Computed values

Formula	Symmetry	Case	Theory	Remark	Result
tetragonal Ta3S2	I4/mmm	neutral carbon interstitial, 25 atoms per supercell	r²SCAN+D3(BJ)	-	largest shift of a host atom 0.980 Å
rhombohedral HoRbS2(11-20)	R-3m	film thickness 6.0 Å	PBEsol	not the ground state	ionization energy 4.0 eV
triclinic Cs2H2SSe	P-1	-	HSE06	-	median energy of the optical transitions 8.879 eV
rhombohedral CoY2MgO6(11-20)	R-3	film thickness 8.1 Å	HSE06	-	largest spin moment on one atom 2.325 μB